First-principles data

rock-salt yttrium monosulphide(001) surface, film thickness 11.1 Å / r2SCAN+rVV10 (remark: doubtful: it includes the strain energy of another functional's geometry) / specific surface energy: 0.9 J/m²
RuIr (R-3m), (11-20) surface, 6.8 Å film / PBE / specific surface energy: 2.9 J/m²
Hg₂SSe(112̄0) surface (P3m1), film thickness 4.3 Å / PBEsol / specific surface energy: 0.1 J/m²
IrPd₂NiSi₂(112̄0) surface (P3m1), film thickness 7.9 Å / PET-OMat-S (machine-learned potential) / specific surface energy: 1.6 J/m²
Y₂Si₃N₄O₃ melilite(100) surface, film thickness 11.5 Å / LAK (remark: doubtful: it includes the strain energy of another functional's geometry) / specific surface energy: 2.7 J/m²
actinium dihydride(111) surface (Fm3̄m), film thickness 10.1 Å / r2SCAN / specific surface energy: 0.6 J/m²
trisilver tetroxide(010) surface (P2₁/c), film thickness 9.3 Å / MACE-MPA-0 (machine-learned potential) / specific surface energy: 0.7 J/m²
Al₂NP(112̄0) surface (P3m1), film thickness 8.7 Å / PW91 (remark: doubtful: it includes the strain energy of another functional's geometry) / specific surface energy: 0.4 J/m²